With r2SCAN+rVV10, we obtain for monoclinic SrIn$_{2}$NpCl$_{8}$ (space group P2/m) a plasma frequency ω$_{p}$ of 1.19 eV, an rms electron group velocity at E$_{F}$ of 2.17 ×10⁵ m/s, a bulk resistivity × electron mean free path of 78.3 ×10⁻¹⁶ Ω m², a plasma frequency along the direction where it is lowest of 0.81 eV, a maximum plasma frequency of 1.56 eV and a product of bulk resistivity and mean free path (ρ$_{0λ}$) along the optimal axis of 49.8 ×10⁻¹⁶ Ω m².
Calculations on Tl2TcCl6 (space group Fm-3m) with r2SCAN+rVV10 yield a 11 component of the elastic stiffness tensor in Voigt notation of 35.0 GPa, a 12 component of the elastic stiffness tensor in Voigt notation of 19.3 GPa and a 44 component of the elastic stiffness tensor in Voigt notation of 14.6 GPa.
With r2SCAN, we obtain for orthorhombic RhBi (space group Pnma) a 4d orbital population per Rh atom (occupied states) of 8.5, an occupied Rh 4d band centre relative to E$_{F}$ of -2.47 eV, a 6s orbital population per Bi atom (occupied states) of 1.7, an occupied Bi 6s band centre relative to E$_{F}$ of -11.64 eV, a 6p orbital population per Bi atom (occupied states) of 3.1 and an occupied Bi 6p band centre relative to E$_{F}$ of -3.86 eV.
With r2SCAN, we obtain for rhombohedral YRh$_{4}$Al$_{3}$ (space group R-3m) a Rh–Al nearest-neighbor distance of 2.49 Å and an Y–Rh nearest-neighbor distance of 2.77 Å.
Calculations on orthorhombic Cs$_{2}$LiVS$_{4}$ (space group Fddd) with r2SCAN+rVV10 yield a calculated energy band gap of 1.83 eV.
Calculations on SrMg5Si3 (space group Cmcm) with r2SCAN yield a ratio of absorption cross-section to particle volume for a small sphere suspended in water at wavelengths of 400 to 700 nm of 7.5 μm²/μm³ and a ratio of absorption cross-section to particle volume for a small sphere suspended in water at wavelengths of 700 to 1350 nm of 1.1 μm²/μm³.
With HSE06, we obtain for triclinic CsGaSn$_{2}$F$_{8}$ (space group P-1) a calculated E$_{g}$^dir of 4.29 eV, a calculated SOC-corrected band gap of 4.01 eV and a calculated E$_{g}$^dir (with SOC) of 4.28 eV.
With r2SCAN, we obtain for triclinic Co$_{4}$Ni$_{7}$Ir (space group P-1) a Co–Co nearest-neighbor distance of 2.43 Å, a Co–Ni nearest-neighbor distance of 2.43 Å, a Ni–Ni nearest-neighbor distance of 2.43 Å and a Ni–Ir nearest-neighbor distance of 2.50 Å.
With r2SCAN+rVV10 shifted to the HSE06 gap, we obtain for monoclinic C$_{7}$H$_{9}$N$_{3}$S (space group P2$_{1}$/c) a n(0) of 1.81, an electronic dielectric constant of 3.29, a refractive index n (λ = 589 nm) of 1.86, a birefringence Δn at long wavelengths of 0.284, a birefringence (λ = 589 nm) of 0.318 and an Abbe value of 23.
With r2SCAN, we obtain for hexagonal Ni$_{3}$InGa$_{2}$ (space group P6/mmm) an average QTAIM charge of Ni of -0.37 e, an average QTAIM charge of In of 0.54 e and an average QTAIM charge of Ga of 0.28 e.
With r2SCAN, we obtain for hexagonal KEuP$_{3}$O$_{9}$ (space group P-6c2) an average QTAIM charge of K of 0.90 e, an average QTAIM charge of Eu of 1.70 e, an average QTAIM charge of P of 3.87 e and an average QTAIM charge of O of -1.58 e.
With r2SCAN, we obtain for rhombohedral Mg$_{3}$Pd$_{4}$Bi (space group R-3m) a 11 component of the elastic stiffness tensor in Voigt notation of 161 GPa, a 12 component of the elastic stiffness tensor in Voigt notation of 73.7 GPa, a 13 component of the elastic stiffness tensor in Voigt notation of 77.0 GPa, a 33 component of the elastic stiffness tensor in Voigt notation of 146 GPa, a 44 component of the elastic stiffness tensor in Voigt notation of 29.5 GPa and a 14 component of the elastic stiffness tensor in Voigt notation of -19.2 GPa.
With r2SCAN+rVV10, we obtain for trigonal RbNaAsH (space group P3m1) a conduction-band density-of-states effective mass of 0.27 m₀, a conduction band effective density of states N$_{c}$ at room temperature of 3.4e+18 cm^-3, an E$_{CB2}$ − E$_{CB1}$ of 1.38 eV, a m$_{h}$ of 1.6 m₀, a m$_{dh}$* of 2.5 m₀ and a N$_{v}$ at room temperature of 9.9e+19 cm^-3.
With r2SCAN, we obtain for Li4MgGa (space group P6/mmm) a visible light transmittance of a 10 nm film of 40 %, a width of the energy range where the principal components of Re ε differ in sign of 0.00 eV and a mean interband ε″ (800–2500 nm) of 26.
Calculations on trigonal RbNaPtCl$_{6}$ (space group P312) with r2SCAN+rVV10 yield a m$_{h}$ (∥ ab) of 7.5 m₀ and a m*$_{h}$,∥c of 4.7 m₀.
With r2SCAN, we obtain for Mo3Al8 (space group C2/m) a plasma frequency ω$_{p}$ of 0.51 eV, an rms electron group velocity at E$_{F}$ of 2.11 ×10⁵ m/s, a bulk resistivity × electron mean free path of 459 ×10⁻¹⁶ Ω m², a plasma frequency along the direction where it is lowest of 0.39 eV, a maximum plasma frequency of 0.60 eV and a product of bulk resistivity and mean free path (ρ$_{0λ}$) along the optimal axis of 359 ×10⁻¹⁶ Ω m².